First-principles data

At the DFT-r2SCAN level, HgCoF6 (Fm-3m) shows an average volume per atom of 17.4 Å^3/atom.
According to DFT-r2SCAN, Cu$_3$ZnO$_4$ (No. 225) has an average volume per atom of 11.5 Å^3/atom.
At the the relaxation of a second structure type (r2SCAN) level, CaSnN2 (R-3m) shows a DFT band gap change on transformation to the chalcopyrite structure of -0.45 eV and a volumetric change ΔV/V upon conversion to the chalcopyrite-type phase of 20.8 %.
At the DFT-r2SCAN level, Ag$_2$ZrGa (No. 51) shows a density of 8.54 g cm⁻³, a formation energy ΔE$_{cp}$ relative to the most competing phases of 23 meV per atom and an electronic density of states at the Fermi level N(E$_F$) of 0.41 per eV per atom.
At the r2SCAN, under hydrostatic pressure level, Rb$_3$OI (No. 221) shows a bulk modulus from hydrostatic compression of 19 GPa.
At the r2SCAN, by a search for non-collinear orders level, Na$_9$Li$_4$Fe$_3$Zr$_3$Ti$_5$O$_{27}$ (No. 1) shows a total magnetic moment allowing for noncollinear order of 0.00 μB per formula unit.
According to DFT-r2SCAN, YAgIn (No. 44) (spin polarisation off) has a density of 7.31 g cm⁻³, a cohesive energy of the solid of 3.64 eV atom⁻¹ and an electronic density of states at the Fermi level N(E$_F$) of 0.408 per eV per atom.
According to DFT-r2SCAN, alpha-MnS (Fm-3m) has a magnetization M of 0.00 μ_B/atom.
According to r2SCAN+U, NiRuTaO$_6$ (No. 47) has a compression modulus of 211 GPa.
At the r2SCAN+U level, Ca$_5$La$_2$Mn$_8$O$_{24}$ (No. 6) shows an E$_{form}$ of -2.53 eV atom⁻¹.
According to DFT-r2SCAN, CuMg$_{17}$(CN$_2$)$_{18}$ (No. 12) has a density of 2.55 g cm⁻³, a formation energy ΔE$_{cp}$ relative to the most competing phases of 21 meV per atom and a cohesive energy of the solid of 5.45 eV atom⁻¹.
At the r2SCAN+rVV10 level, BiNbSe$_4$ (No. 13) shows an average volume per atom of 26.9 Å^3/atom.
When MnRuGa (C1_b half-Heusler, F-43m) is measured, the saturation moment per atom is 0.1 μB. At the DFT-r2SCAN level, MnRuGa (No. 119) shows a magnetization M of 0.00 μ_B/atom.
At the DFT-r2SCAN level, Hf$_2$Si(111) (No. 70) shows a γ$_{surf}$ of 2.52 J m⁻².
At the DFT-r2SCAN level, Gd$_3$Y$_{13}$O$_{24}$ (No. 1) shows a compression modulus of 147 GPa.
According to GW (G₀W₀@r2SCAN), Sc$_3$In$_3$N$_2$O$_2$F$_{20}$ (No. 1) (start: r²SCAN) has a calculated band gap of 7.27 eV.
According to DFT-r2SCAN, CuNbO$_4$ (No. 12) has a density of 4.96 g cm⁻³, a formation energy ΔE$_{cp}$ relative to the most competing phases of 58 meV per atom and a cohesive energy of the solid of 5.50 eV atom⁻¹.
According to r2SCANh, MgB2C2 (Pnnm) has a calculated E$_g$^dir of 2.64 eV, a density of 2.54 g cm⁻³ and a formation energy ΔE$_{cp}$ relative to the most competing phases of -126 meV per atom.
According to r2SCAN+U+rVV10, Li$_2$MoP$_5$O$_{15}$ (No. 11) (remark: the magnetic order is undecided) has a largest site-resolved magnetic moment of 1.75 μ_B, a net magnetization of 0.12 T and an energy by which FM order is favored over the best competing order of 0.0 meV per magnetic atom.
According to r2SCAN+rVV10, ZrW$_2$O$_7$ (No. 4) has a density of 7.94 g cm⁻³, a formation energy ΔE$_{cp}$ relative to the most competing phases of 53 meV per atom, a cohesive energy of the solid of 6.95 eV atom⁻¹ and an electronic density of states at the Fermi level N(E$_F$) of 0.07 per eV per atom.
According to DFT-r2SCAN, LaAuRuO$_4$ (No. 13) has an E$_{form}$ of -1.74 eV atom⁻¹.
At the DFT-r2SCAN level, Ba$_6$Ni$_3$O$_{10}$ (No. 71) shows a compression modulus of 93 GPa.
At the DFT-r2SCAN level, Ba$_3$Zn$_2$O$_5$ (No. 15) shows a density of 5.85 g cm⁻³, a formation energy ΔE$_{cp}$ relative to the most competing phases of 20 meV per atom and a cohesive energy of the solid of 4.68 eV atom⁻¹.
At the DFT-r2SCAN level, Co$_2$BeB(10-11) (No. 187) shows a γ$_{surf}$ of 2.34 J m⁻².
According to r2SCAN+rVV10, Fe2PdS4 (Cmmm) has a density of 4.74 g cm⁻³, a formation energy ΔE$_{cp}$ relative to the most competing phases of 98 meV per atom, a cohesive energy of the solid of 4.23 eV atom⁻¹ and an electronic density of states at the Fermi level N(E$_F$) of 0.28 per eV per atom.
At the r2SCAN+rVV10 level, BiAl3Te6 (P-1) shows a calculated E$_g$^dir of 1.13 eV.
According to DFT-r2SCAN, InGe$_2$ (No. 166) has a magnetization M of 0.00 μ_B/atom.
According to DFT-r2SCAN, PaReN3 (Pnma) has a magnetization M of 0.00 μ_B/atom.
According to r2SCAN+U, CuFeNbO$_6$ (No. 102) has an E$_{form}$ of -1.70 eV atom⁻¹.
According to DFT-r2SCAN, Ru$_2$BeO (No. 156) has an average volume per atom of 10.4 Å^3/atom.
At the DFT-r2SCAN level, In$_5$W$_8$O$_{20}$ (No. 14) (remark: the magnetic order is undecided) shows a magnetization M of 0.02 μ_B/atom.
According to DFT-r2SCAN, MnFe$_2$Ir (No. 38) has an E$_{form}$ of -0.14 eV atom⁻¹.